- As2BaF22Xe5 in Fmmm, orthorhombic: DFT (r2SCAN) elastic constant (C44) 7.2 GPa, elastic constant (C55) 8.3 GPa, elastic constant (C66) 2.7 GPa
- CaMn3O5 in P21/m, monoclinic: r²SCAN+U bulk over shear modulus 2.08, longitudinal sound speed 6.81 km/s, transverse sound speed 3.68 km/s, mean sound speed 4.11 km/s, Debye temperature 551 K, minimum lattice thermal conductivity 1.6 W/(m K)
- AuAsO3 in C2/m: DFT (r2SCAN) volume 12.8 Å³ per atom
- In3Na7Se8 in P-1, triclinic: r²SCAN+rVV10 energy above hull 1 meV/atom, cohesive energy 3.19 eV/atom, density 4.07 g/cm³